Computed values

When PtNi8V2 [C2/m, #12] is calculated with r2SCAN, the V 3d electron count per atom (filled states) is 3.9, the DOS-weighted average of E − E_F over occupied V 3d states is -2.58 eV, the Ni 3d electron count per atom (filled states) is 8.8, the DOS-weighted average of E − E_F over occupied Ni 3d states is -2.16 eV, the Pt 5d electron count per atom (filled states) is 8.9 and the DOS-weighted average of E − E_F over occupied Pt 5d states is -4.65 eV.
When SnAuNb3 [P21/m, #11] is calculated with r2SCAN, the Sn 5p electron count per atom (filled states) is 2.7 and the DOS-weighted average of E − E_F over occupied Sn 5p states is -3.44 eV.
When Sn3InTl3S8 [R-3m, #166] is calculated with r2SCAN+rVV10, the Sn 5s electron count per atom (filled states) is 1.4, the DOS-weighted average of E − E_F over occupied Sn 5s states is -7.65 eV, the Sn 5p electron count per atom (filled states) is 1.9, the S 3p electron count per atom (filled states) is 4.6 and the DOS-weighted average of E − E_F over occupied S 3p states is -3.73 eV.
We ran r2SCAN+rVV10 on C2H8NNaO6P2 [P-1, #2] and found that its N 2p electron count per atom (filled states) is 3.9, its band center ε_2p − E_VBM of occupied N states is -6.69 eV, its H 1s electron count per atom (filled states) is 0.5 and its band center ε_1s − E_VBM of occupied H states is -5.76 eV.